| formula | symmetry | theory | result | observed |
|---|---|---|---|---|
| rock salt nickelous oxide | - | r2SCAN+U | me* (DOS) 3.8 m0; CB effective density of states at room temperature 1.8e+20 per cm³; energy separation to the next conduction band of the same spin 0.67 eV; hole mass 1.1 m0; density-of-states mass md* for holes 4.1 m0; VB effective density of states at room temperature 2e+20 per cm³ | hole mass 6 m_e (rocksalt) |
| intermetallic Mg2Pt4Ga3 | Cmce, #64 | r²SCAN | avg. Bader vol. (Mg) 6.2 Å^3; avg. Bader vol. (Pt) 24.6 Å^3; avg. Bader vol. (Ga) 12.6 Å^3 | - |